DFT results

r2SCAN with HSE06 band edges predicts that a substitutional silicon impurity at the nitrogen site (Si_N) in wurtzite gallium nitride (with the pure elements as reservoirs) (remark: not checked against measurements) has an energy of defect formation with the Fermi level at the gap centre of 6.08 eV and a stable charge state q at midgap EF of 0.00 e.

rev-vdW-DF2 gives the band of the bend of CH bonded to two C and Hf (mixed with the C-C stretch of CH bonded to two C and Hf; the highest in wavenumber of 8 such; one mode per cell) at the reacting site after the step O-H* + Hf(MeCp)2Me(OMe) → O-Hf(MeCp)2(OMe)* + CH4 on hydroxyl-terminated α-Al2O3(0001) (15.3 μ-OH/nm²) (1.4 nm² cell) (remark: not checked against measurements; the product may have lower forms) an IIR per cell (E ⊥ surface) of 0.0 km/mol.

hybrid DFT (HSE06) gives a substitutional chromium impurity at the gallium site (Cr_Ga) in beta-gallium oxide in C2/m (charge 0, spin 3/2, on the Ga site with 6 O at a mean 2.00 Å, about Cs symmetry, nucleus: Ga with 6 O at 1.94 to 2.09 Å, 3.04 Å from the atom with the most spin, mean of 2 alike) (remark: the isotropic part lacks core polarization) a ⁶⁹Ga A-tensor eigenvalue of least magnitude of 21.7 MHz, an intermediate-magnitude principal value of the ⁶⁹Ga hyperfine tensor of 21.8 MHz and a ⁶⁹Ga principal hyperfine coupling constant (largest in magnitude) of 24.5 MHz.

DFT (PBEsol) gives wurtzite Al0.75Sc0.25N with Ga on 16.7% of the cation sites ((0001) film at 0% biaxial strain, one quasi-random Al28Sc12Ga8N48 cell) (remark: the same calculation in r2SCAN+rVV10 missed its lab check) a squared thickness-mode coupling factor k_t² of 13.9 %.

RPBE//rev-vdW-DF2 predicts that Ru(cyclo[C(CH2CH2)CHCHCHCHCH])(chd) adsorbed on Ru(10-15) (chd: 1,3-cyclohexadiene) (remark: the same calculation in rev-vdW-DF2 missed its lab check; a bond is so stretched that an adsorbate may be little more than its pieces; some starts fell apart, so it may be short-lived) has a reaction energy of formation from solid ruthenium, gaseous CH4 and gaseous H2 of 15.40 eV.

hybrid DFT (HSE06) predicts that a substitutional titanium impurity at the zirconium site (Ti_Zr) in monoclinic zirconia in P2_1/c (charge -2, spin 1, about C1 symmetry, nucleus: Ti with 7 O at 2.15 to 2.35 Å, part of the defect and with the most spin) (remark: transition-metal guests' couplings missed their lab check; much of the isotropic part may be the PAW potential's error; the orbital term is left out, and may be large) has a principal titanium-47 hyperfine parameter closest to zero of 33.8 MHz, a principal titanium-47 hyperfine parameter of intermediate magnitude of 40.4 MHz, a principal value of A(⁴⁷Ti) with the largest magnitude of 44.9 MHz and a core contribution to A_iso(⁴⁷Ti) of 48.8 MHz.

RPBE//rev-vdW-DF2 gives breakdown of Rh(CH2CHCH2)(CO)2 already adsorbed on rhodium (211) into Rh(CH2CHCH2)(CO)* and CO* (remark: this method puts whole depositions too far uphill) a reaction energy with each species adsorbed separately of -0.48 eV.

PBEsol on HSE06 geometries predicts that N on O's site in anatase TiO2 in I41/amd (charge 0, spin 1/2, about C2v symmetry, nucleus: O with 3 Ti at 1.92 to 2.00 Å, 4.07 Å from the atom with the most spin) (remark: this charge is never the stable one) has an isotropic ¹⁷O HFCC of 1.13 MHz, an electron–nuclear dipolar coupling constant T for ¹⁷O (A∥ = A_iso + 2T) of -0.04 MHz, a nuclear quadrupole coupling constant of ¹⁷O of -0.92 MHz and a spin density integrated over the atom's Voronoi cell of -0.001 electrons.

PBEsol ΔSCF on r2SCAN+rVV10 geometries gives a C atom (bonded to 3 H and N; one of 6 alike) of intact adsorbed SiH(NMe2)3 on clean Cu(111) surface (coverage 1.14 per nm²) (remark: its lab check passed, but had no case like this) a BE(C 1s) relative to the Fermi edge with single-line experimental calibration of 285.49 eV.

hybrid DFT (HSE06) predicts that a defect pair of a substitutional boron impurity at the silicon site and an interstitial hydrogen atom (B_Si–H_i) in α-quartz silica in P3_221 (charge +1, spin 1/2, about C1 symmetry, nucleus: B with 4 O at 1.37 to 1.60 Å, part of the defect, 1.48 Å from the atom with the most spin) (remark: HSE06, which gave the structure, may spread the hole too far; in a test radical the isotropic part was over 25% off the all-electron value) has a smallest-magnitude principal value of the ¹¹B hyperfine tensor of -16.9 MHz, an intermediate-magnitude principal value of the ¹¹B hyperfine tensor of -20.4 MHz, a ¹¹B principal hyperfine component Azz (largest in magnitude) of -26.5 MHz and a core contribution to A_iso(¹¹B) of 1.93 MHz.

DFT (LDA) predicts that polar orthorhombic (Pca21) ZrO2 with Ga on 6.25% of the cation sites and compensating vacancies on 1.56% of the O sites ((111) film at -1% biaxial strain, one quasi-random Zr30Ga2O63 cell, single domain, axis 1 the long one and 3 along the polarization as counted from fluorite) (remark: not checked against measurements; the polar phase is strongly distorted) has an elastic stiffness coefficient c44 (Voigt notation) of 38 GPa, an elastic stiffness coefficient c55 (Voigt notation) of 55 GPa and an elastic stiffness coefficient c66 (Voigt notation) of 57 GPa.

CCSD(T)//ωB97X-D3(BJ) predicts that the gas-phase dissociative electron attachment e⁻ + BMe3(OH2) → BMe2(OH2)⁻ (as loosely held pieces) + CH3 (remark: not checked against measurements) has a 0 K thermochemical limit for the reaction of 3.73 eV.

scalar-relativistic r2SCAN gives the Cu + Ir system (two neutral atoms in free space) (lowest electronic state found, the interaction energy over the bare nuclei's repulsion) (remark: not checked against measurements) a V(r)/[Z₁Z₂e²/(4πε₀r)] at a separation of 0.35 Å of 0.0852, a V(r)/[Z₁Z₂e²/(4πε₀r)] at a separation of 0.4 Å of 0.0659, a V(r)/[Z₁Z₂e²/(4πε₀r)] at a separation of 0.45 Å of 0.0520, a V(r)/[Z₁Z₂e²/(4πε₀r)] at a separation of 0.5 Å of 0.0415, a V(r)/[Z₁Z₂e²/(4πε₀r)] at a separation of 0.6 Å of 0.0264 and a V(r)/[Z₁Z₂e²/(4πε₀r)] at a separation of 0.7 Å of 0.0166.

DFT (PBEsol) predicts that a substitutional germanium impurity at the silicon site (Ge_Si) in fluorite-type cobalt disilicide (remark: not checked against measurements) has a triply degenerate eigenvalue of the elastic dipole tensor (> 0 for dilatation of the crystal) of 3.3 eV.

LAK + defect scattering theory gives interstitial O in Nb3Al in Pm-3n (remark: not checked against measurements; the lattice has imaginary phonons in one or more functionals; may not be converged with the cell's size; may depend on the cell's size) a residual resistivity per atomic percent in the dilute limit of 59.4 μΩ cm per at.%.

ωB97M-V//ωB97X-D3(BJ) predicts that the gas-phase reaction e + TiCl4(PH3) → TiCl3(PH3) + Cl⁺ + 2e (remark: not checked against measurements) has a 0 K thermochemical limit for the reaction of 16.04 eV.

scalar-relativistic ωB97M-V gives the He + Pb system (two neutral atoms in free space) (lowest electronic state found, relative to the separate atoms) (remark: not checked against measurements) an interaction energy ΔE_int at 0.1 Å of 9941.2 eV, an interaction energy ΔE_int at 0.125 Å of 6763.0 eV, an interaction energy ΔE_int at 0.15 Å of 4806.4 eV, an interaction energy ΔE_int at 0.2 Å of 2677.0 eV, an interaction energy ΔE_int at 0.25 Å of 1659.9 eV and an interaction energy ΔE_int at 0.3 Å of 1104.7 eV.

HSE06 on r2SCAN geometries gives an In atom (bonded to 6 O; 3.47 Å from the defect) at interstitial H (charge +1; as a hydroxyl; nearest metals Ga at 2.3 Å, Zn at 2.5 Å, Zn at 2.7 Å, In at 2.8 Å and In at 3.5 Å) in amorphous InGaZnO4 (cooled at 270 K/ps) (remark: such values missed their lab check, which had only other elements; a learned potential made the glass; includes a lasting rearrangement of the glass) a C_Q(¹¹⁵In) of 213 MHz.

optB88-vdW//r2SCAN+rVV10 gives the reaction [S]* + Mo(CO)6 → [S]Mo(CO)5* + CO at a full inhibitor layer of benzenethiol (bound by PhSH → C6H5* + S* + ½ H2; 2.0 per nm²) on bare Mo(110) (1.54 nm² cell) (remark: not checked against measurements; an unconfirmed saddle) a transition-state energy relative to the separated reactants of 0.08 eV and an activation barrier from the adsorbed state of 0.66 eV.

rev-vdW-DF2 predicts that SiH2_ads → SiH_ads + H_ads on silicon-terminated Mo5Si3(110) (remark: this method missed its lab check) has an intrinsic activation energy of the surface step, from the adsorbed reactant of 0.32 eV.

DFT (r2SCAN) gives an ordered alloy with Ti substituting for 1 of 16 Ge atoms in germanium in Fd-3m (neutral Ge15Ti cell of symmetry F-43m, in tension along [111], other stresses relaxed) a volume change at 1% tensile strain of 0.6 %, a volume change at 2.5% tensile strain of 1.5 %, a volume change at 5% tensile strain of 2.9 %, a volume change at 7.5% tensile strain of 4.4 %, a volume change at 10% tensile strain of 6.0 % and a volume change at 12.5% tensile strain of 7.7 %.

rev-vdW-DF2 gives the reaction 16/3 RuAl(s) + [RuCl2(CO)3]2(g) → 2 Al2O3(s) + 22/3 Ru(s) + 6 C(s) + 2/3 [AlCl3]2(g) (remark: this method missed its lab check, putting depositions too far uphill) a ZPE-uncorrected reaction energy (electronic energies only) of -19.95 eV, a reaction Gibbs energy at 200 °C with all gaseous species at partial pressures of 1 bar of -18.26 eV, a reaction Gibbs energy at 300 °C with all gaseous species at partial pressures of 1 bar of -17.92 eV and a reaction Gibbs energy at 400 °C with all gaseous species at partial pressures of 1 bar of -17.56 eV.

DFT (r2SCAN) gives an extra Rh atom in amorphous Ta39Al14N47 (relaxed from the largest voids, mean over sites) (remark: not checked against measurements; a learned potential made the glass) a formation energy in the Rh-rich limit (bulk Rh reference) of 0.69 eV.

hybrid DFT (HSE06) gives a vacancy of Sn next to interstitial H in rutile SnO2 in P42/mnm (charge -2, spin 1/2, about C1 symmetry, nucleus: Sn with 6 O at 2.05 to 2.08 Å, 4.0 Å from the atom with the most spin) a spin density integrated over the atom's Voronoi cell of 0.000 electrons.

optB88-vdW//r2SCAN+rVV10 predicts that the reaction Hf(NMe2)4 → C8H23HfN4* + H* (by C-H scission; Hf(NMe2)4 = tetrakis(dimethylamido)hafnium) at a full inhibitor layer of bis(dimethylamino)dimethylsilane (bound by SiMe2(NMe2)2 → SiC6H17N2* + ½ H2; 0.7 per nm²) on bare Co(0001) (1.47 nm² cell) (remark: not checked against measurements) has a transition-state energy relative to the separated reactants of -0.42 eV, an activation barrier from the adsorbed state of 1.50 eV and a ΔEr for forming the adsorbed products from the non-interacting reactants of -1.75 eV.

ωB97M-V//r2SCAN+rVV10 gives the reaction Cl* + H* → HCl(g) (recombinative desorption) at neighbouring atoms of two dimers in one row (Si-Cl and Si-H) on otherwise H-covered Si0.75Ge0.25(001)-2×1, strained to the lattice of Si (−1.0%) (2.36 nm² cell) (remark: not checked against measurements; one random arrangement of the alloy) a ΔE_rxn (separated products) of 3.56 eV.

hybrid DFT (HSE06) predicts that a substitutional oxygen impurity at the nitrogen site (O_N) in wurtzite aluminum nitride (in its lowest form at each charge) (remark: not checked against measurements) has a (+1/-1) charge transition level above the VBM at -1.5% hydrostatic volume change of 5.204 eV, a (+1/-1) charge transition level above the VBM at +1.5% hydrostatic volume change of 5.087 eV, a thermodynamic transition level ε(+1/-1) relative to the valence band maximum under -2% biaxial strain in the (001) plane of 5.359 eV, a thermodynamic transition level ε(+1/-1) relative to the valence band maximum under +2% biaxial strain in the (001) plane of 4.866 eV, a thermodynamic transition level (+1/-1) relative to the valence band maximum, uniaxial stress along [100] giving -1% strain, energetically preferred orientation of 5.179 eV and a thermodynamic transition level (+1/-1) relative to the valence band maximum, uniaxial stress along [100] giving +1% strain, energetically preferred orientation of 5.088 eV.

ωB97M-V//ωB97X-D3(BJ) predicts that Br atom loss from gas-phase GeOBr2⁻ to give GeOBr⁻ (remark: not checked against measurements) has a fragmentation energy at 0 K of 1.71 eV.

r2SCAN with spin–orbit coupling gives rhombohedral KCu4Sb2 in R-3m (r2SCAN structure) a product of bulk resistivity and electron mean free path for current along a, with constant mean free path of 15.4 ×10⁻¹⁶ Ω m², a (ρ₀λ)_c, constant mean free path of 2800 ×10⁻¹⁶ Ω m² and a ρ×λ figure of merit (constant mean free path, from the isotropic average of the conductivity tensor) of 23.0 ×10⁻¹⁶ Ω m².

ωB97M-V//ωB97X-D3(BJ) predicts that the formation of SiBr3 and HBr from SiBr4 and a free H atom via gas-phase abstraction has an Eckart tunneling correction factor for the highest transition state at 100 °C of 1.2, an Eckart tunneling correction factor for the highest transition state at 200 °C of 1.1, an Eckart tunneling correction factor for the highest transition state at 300 °C of 1.1 and an Eckart tunneling correction factor for the highest transition state at 400 °C of 1.1.

r2SCAN+rVV10 predicts that a free-standing HfO2 slab (parent phase: tetragonal P42/nmc, orientation: (101), cation layers: 5) (indexed on a 3.6 × 3.6 × 5.2 Å cell, with 4 × (O replaced by 2 F) on each face per 45 Å² cell) (remark: not checked against measurements; it may have no barrier to the lower form; only metastable) has an out-of-plane distance between metal-ion layers 1 and 2, numbered from each free surface and averaged over the two of 3.320 angstrom and an out-of-plane distance between metal-ion layers 2 and 3, numbered from each free surface and averaged over the two of 2.957 angstrom.

r2SCAN-D4//ωB97X-D3(BJ) predicts that dissociative electron capture by gaseous AlH(NH2)2 to give Al(NH2)2⁻ and atomic hydrogen (remark: not checked against measurements) has a 0 K thermochemical limit for the reaction of 2.67 eV.